* Ag3InSnBi (R3): DFT-r2SCAN electronic DOS in a window of about ±0.2 eV centered on the Fermi energy 0.340 states/eV per atom
* Y2InGaAl3P7 (Cm): DFT-r2SCAN calculated direct gap Eg,dir 1.621 eV
* RuNi3Cu4 (Cmm2): DFT-PBEsol net magnetization 0.1 μB/atom
* Ge2Zn2S3Te (Cm), on the lattice of Ge2Sn2S3Te: DFT-PBEsol effective mass of electrons 0.25 mₑ